Calculated properties

compound	case	functional	remark	out-of-plane internal field E_int in the film (positive if parallel to the polarization) [MV/cm]
a shorted capacitor of wurtzite Al0.86Sc0.14N (0001) between WSi2(110) electrodes	8 cation planes thick, ordered alloy with zigzag chains of the rarer cation, tetragonal WSi2 strained to fit the film, abrupt single-domain model	r2SCAN+rVV10	not checked against measurements; the electrode is strained by up to 7.7%; an electrode reconstructed	2.4